* orthorhombic La$_{3}$Pd$_{4}$Ge$_{4}$ in Immm, #71, r2SCAN-relaxed structure, a < b < c: PBEsol + Boltzmann transport with a constant mean free path (remark: the same calculation in r2SCAN missed its lab check; so anisotropic that a polycrystal's value can lie far from the mean) effective carrier density derived from the magnitude of the averaged Hall coefficient at 295 K 3.71 ×10²² cm⁻³, μ$_{H}$/λ at 295 K (mean free path λ in nm) 0.996 cm²/Vs
* hexagonal Zr$_{5}$Sb$_{3}$P in P6$_{3}$/mcm, #193, at the r2SCAN equilibrium geometry: r²SCAN with spin–orbit coupling + Boltzmann transport with a constant mean free path (remark: the same calculation in r2SCAN missed its lab check) effective carrier density derived from the magnitude of the averaged Hall coefficient at 295 K 1.01 ×10²² cm⁻³, μ$_{H}$/λ at 295 K (mean free path λ in nm) 2.97 cm²/Vs
* hexagonal NbReSi in P$\bar{6}$2m, #189, at the r2SCAN equilibrium geometry: r²SCAN + Boltzmann transport with a constant mean free path (remark: this method missed its lab check; the bands' parts of the mean Hall coefficient nearly cancel, so unequal scattering could change even its sign; so anisotropic that a polycrystal's value can lie far from the mean) effective carrier density derived from the magnitude of the averaged Hall coefficient at 295 K 14.8 ×10²² cm⁻³, μ$_{H}$/λ at 295 K (mean free path λ in nm) 0.233 cm²/Vs
* B11 ZrAg in P4/nmm, #129, at the r2SCAN equilibrium geometry: PBEsol + Boltzmann transport with a constant mean free path (remark: the same calculation in r2SCAN missed its lab check) effective carrier density derived from the magnitude of the averaged Hall coefficient at 295 K 7.23 ×10²² cm⁻³, μ$_{H}$/λ at 295 K (mean free path λ in nm) 0.663 cm²/Vs
* LaPt in Cmcm, r2SCAN structure, axes a < c < b: LAK + Boltzmann transport with a constant mean free path (remark: the same calculation in r2SCAN missed its lab check) effective carrier density derived from the magnitude of the averaged Hall coefficient at 295 K 5.95 ×10²² cm⁻³, μ$_{H}$/λ at 295 K (mean free path λ in nm) 0.947 cm²/Vs
* Zr3AlN in Cmcm, r2SCAN structure, axes a < c < b: PBEsol + Boltzmann transport with a constant mean free path (remark: the same calculation in r2SCAN missed its lab check; so anisotropic that a polycrystal's value can lie far from the mean) effective carrier density derived from the magnitude of the averaged Hall coefficient at 295 K 2.36 ×10²² cm⁻³, μ$_{H}$/λ at 295 K (mean free path λ in nm) 1.72 cm²/Vs
* NaAuSn in Pnma, r2SCAN structure, axes b < a < c: HSE06 + Boltzmann transport with a constant mean free path (remark: the same calculation in r2SCAN missed its lab check) effective carrier density derived from the magnitude of the averaged Hall coefficient at 295 K 2.21 ×10²² cm⁻³, μ$_{H}$/λ at 295 K (mean free path λ in nm) 1.12 cm²/Vs
* tetragonal YCu$_{2}$Sn$_{2}$ in P4/nmm, #129, at the r2SCAN equilibrium geometry: HSE06 + Boltzmann transport with a constant mean free path (remark: the same calculation in r2SCAN missed its lab check) effective carrier density derived from the magnitude of the averaged Hall coefficient at 295 K 2.91 ×10²² cm⁻³, μ$_{H}$/λ at 295 K (mean free path λ in nm) 1.31 cm²/Vs
* beta-LiSn, at the r2SCAN equilibrium geometry: HSE06 + Boltzmann transport with a constant mean free path (remark: the same calculation in r2SCAN missed its lab check) effective carrier density derived from the magnitude of the averaged Hall coefficient at 295 K 1.22 ×10²² cm⁻³, μ$_{H}$/λ at 295 K (mean free path λ in nm) 2.55 cm²/Vs
* fluorite-type PtGa2 in Fm-3m, r2SCAN structure: LAK + Boltzmann transport with a constant mean free path (remark: the same calculation in r2SCAN missed its lab check) effective carrier density derived from the magnitude of the averaged Hall coefficient at 295 K 11.6 ×10²² cm⁻³, μ$_{H}$/λ at 295 K (mean free path λ in nm) 0.658 cm²/Vs
* hexagonal LaIr$_{3}$B$_{2}$ in P6/mmm, #191, at the r2SCAN equilibrium geometry: PBEsol + Boltzmann transport with a constant mean free path (remark: the same calculation in r2SCAN missed its lab check; so anisotropic that a polycrystal's value can lie far from the mean) effective carrier density derived from the magnitude of the averaged Hall coefficient at 295 K 2.25 ×10²² cm⁻³, μ$_{H}$/λ at 295 K (mean free path λ in nm) 1.73 cm²/Vs
* hexagonal Zr$_{5}$CSb$_{3}$ in P6$_{3}$/mcm, #193, at the r2SCAN equilibrium geometry: r²SCAN with spin–orbit coupling + Boltzmann transport with a constant mean free path (remark: the same calculation in r2SCAN missed its lab check) effective carrier density derived from the magnitude of the averaged Hall coefficient at 295 K 0.746 ×10²² cm⁻³, μ$_{H}$/λ at 295 K (mean free path λ in nm) 2.97 cm²/Vs
* tetragonal HfVSi in P4/nmm, #129, at the r2SCAN equilibrium geometry: HSE06 + Boltzmann transport with a constant mean free path (remark: the same calculation in r2SCAN missed its lab check; so anisotropic that a polycrystal's value can lie far from the mean) effective carrier density derived from the magnitude of the averaged Hall coefficient at 295 K 3.55 ×10²² cm⁻³, μ$_{H}$/λ at 295 K (mean free path λ in nm) 1.06 cm²/Vs
* orthorhombic MoPt$_{2}$ in Immm, #71, r2SCAN-relaxed structure, a < b < c: r²SCAN with spin–orbit coupling + Boltzmann transport with a constant mean free path (remark: the same calculation in r2SCAN missed its lab check; the lattice has imaginary phonons at 295 K in one or more functionals; so anisotropic that a polycrystal's value can lie far from the mean) effective carrier density derived from the magnitude of the averaged Hall coefficient at 295 K 5.50 ×10²² cm⁻³, μ$_{H}$/λ at 295 K (mean free path λ in nm) 1.27 cm²/Vs
* C14 HfAl$_{2}$, at the r2SCAN equilibrium geometry: PBEsol + Boltzmann transport with a constant mean free path (remark: the same calculation in r2SCAN missed its lab check) effective carrier density derived from the magnitude of the averaged Hall coefficient at 295 K 1.03 ×10²² cm⁻³, μ$_{H}$/λ at 295 K (mean free path λ in nm) 1.64 cm²/Vs
* rhombohedral HgIn in R$\bar{3}$m, #166, at the r2SCAN equilibrium geometry: LAK + Boltzmann transport with a constant mean free path (remark: the same calculation in r2SCAN missed its lab check) effective carrier density derived from the magnitude of the averaged Hall coefficient at 295 K 14.8 ×10²² cm⁻³, μ$_{H}$/λ at 295 K (mean free path λ in nm) 0.499 cm²/Vs